DFT results

compound  symmetry  case  functional  remark  bulk modulus B [GPa]  measured
AgCu2Al  Fm-3m  -  PET-OMat-S (machine-learned potential)  -  118  -
Ba3PbO  Pm-3m  on the lattice of Sr3PbO  SevenNet-l3i5 (machine-learned potential)  -  87  -
YV3O6  R3  -  PET-OMat-S (machine-learned potential)  -  173  -
TaMoN2  P-6m2  -  MACE-MPA-0 (machine-learned potential)  -  380  -
GaInAsBi  Pmm2  -  PBEsol  -  47  -
SiSn  P-3m1  -  PET-OMAD-S (machine-learned potential)  -  52  -
HfFe2  Fd-3m  -  PBEsol  doubtful  184  -
wurtzite GaAs  -  on the lattice of AlAs  PBE+D3  -  71  unstrained GaAs (cubic, F-43m): bulk modulus 75 GPa
PdNiSi2  P4mm  -  PET-OMat-S (machine-learned potential)  -  160  -
PdPtGeSi  Pm  -  PET-OMat-S (machine-learned potential)  -  140  -
Cu3NbTe2S2  Cmm2  -  MACE-MPA-0+D3(BJ) (machine-learned potential)  -  42  -
NbHfO4  Cmmm  -  PET-OMat-S (machine-learned potential)  -  208  -